DFT results

r2SCAN+D4 gives NH3Cl2 (R3m, No. 160) a density of 1.99 g/cm³ and an energy above competing phases of 160 meV/atom.
r2SCAN gives full-Heusler Co2MnAl a density of 7.31 g/cm³, a cohesive energy of 4.42 eV/atom and a states at Fermi level of 0.41 per eV per atom.
HSE06+D3 predicts that MgSiO2(OH)2 (Pm, No. 6) has a net magnetic moment of 0.0 μB per atom.
HSE06 gives K3NbO2(O2)2 (Imm2, No. 44) a calculated least direct gap of 4.88 eV.